Computed values

We ran PET-OMat-S (machine-learned potential) on HfTa3C4 (space group Pm-3m) and found that its energy of formation is -0.75 eV/atom.

We ran PET-OMAD-S (machine-learned potential) on SrAuAs (space group P63/mmc) and found that its energy of formation is -0.92 eV/atom.

When NbTiGe (space group Ima2, orthorhombic) is calculated with PBEsol, the energy of formation is -0.56 eV/atom.

We ran vdW-DF3-opt1 on AgY2 (space group I4/mcm, tetragonal) and found that its energy of formation is -0.17 eV/atom.

When Al5Cu4Ru (space group P4/mmm, tetragonal) is calculated with MACE-MPA-0 (machine-learned potential), the energy of formation is -0.32 eV/atom.

When AlAuHf (space group P-6m2, hexagonal) is calculated with optPBE-vdW, the energy of formation is -0.55 eV/atom.

We ran LDA on AlScCO (space group R-3m, rhombohedral) (remark: doubtful: it includes the strain energy of another functional's geometry) and found that its energy of formation is -1.91 eV/atom.

When In4Al3P6Bi (space group Cm) is calculated with r²SCAN, the energy of formation is -0.42 eV/atom.

When Zn2In (space group C2/m, monoclinic) is calculated with vdW-DF-cx, the energy of formation is 0.10 eV/atom.

We ran HSE06 on Sc4NO3 (space group Pm-3m, cubic) and found that its energy of formation is -2.79 eV/atom.

When MgCaSb (space group I4/mmm, tetragonal) is calculated with PBEsol, the energy of formation is -0.76 eV/atom.

When GaInSc2LuN5 (space group Imm2, orthorhombic) is calculated with SCAN (remark: doubtful: it includes the strain energy of another functional's geometry), the energy of formation is -1.24 eV/atom.

We ran PET-OMat-S (machine-learned potential) on MnFeZn4 (space group P4/mmm) and found that its energy of formation is 0.00 eV/atom.

We ran SevenNet-l3i5 (machine-learned potential) on LuPd2Si2 (space group I4/mmm) and found that its energy of formation is -0.90 eV/atom.

We ran r2SCAN+SOC on AlTi4C2Se (space group P-6m2, hexagonal) and found that its energy of formation is -1.02 eV/atom.

We ran r2SCAN+D3(BJ) on Zn2CdMgS4 (space group P-42m, tetragonal) and found that its energy of formation is -1.14 eV/atom.

When MgB2SiO6 (space group R-3, rhombohedral) is calculated with r²SCAN, the energy of formation is -2.78 eV/atom.

We ran TPSS on In3AlAs2Bi2 (space group P3m1, trigonal) (remark: doubtful: it includes the strain energy of another functional's geometry) and found that its energy of formation is -0.02 eV/atom.

When AuRb2Cl (space group P4/mmm, tetragonal) is calculated with r²SCAN, the energy of formation is -1.25 eV/atom.

We ran r2SCAN+D3(BJ) on Li2TeI3Br3 (space group Cm) and found that its energy of formation is -1.07 eV/atom.

When K2GeSeTe (space group P21/m, monoclinic) is calculated with HSE06, the energy of formation is -0.82 eV/atom.

We ran rSCAN on Ta8AlGaGe2 (space group P422) (remark: doubtful: it includes the strain energy of another functional's geometry) and found that its energy of formation is -0.31 eV/atom.

We ran PBEsol on AlLu3N (space group Pm-3m, cubic) and found that its energy of formation is -1.00 eV/atom.

When OsLuSi3 (space group I4mm, tetragonal) is calculated with HSE06, the energy of formation is -0.58 eV/atom.

We ran SCAN+rVV10 on ZnHfN2 (space group P3m1) and found that its energy of formation is -1.26 eV/atom.

When Sc2In2GaN5 (space group R-3m) is calculated with r²SCAN, the energy of formation is -0.84 eV/atom.

We ran PBEsol on AgLuFr2I6 (space group Fm-3m, cubic) and found that its energy of formation is -1.36 eV/atom.

We ran PET-OMat-S (machine-learned potential) on AgW3 (space group Immm, orthorhombic) and found that its energy of formation is 0.56 eV/atom.

When Rb2Te5 (space group C2/m, monoclinic) is calculated with PET-OMat-S (machine-learned potential), the energy of formation is -0.55 eV/atom.

We ran AM05 on AlScSi (space group P-62m, hexagonal) (remark: doubtful: it includes the strain energy of another functional's geometry) and found that its energy of formation is -0.60 eV/atom.

We ran PBEsol on SnGa2AgSr (space group Imm2, orthorhombic) and found that its energy of formation is -0.41 eV/atom.

When OsTeSe (space group Pmn21, orthorhombic) is calculated with PBEsol (remark: doubtful: two programs disagree under PBEsol), the energy of formation is -0.14 eV/atom.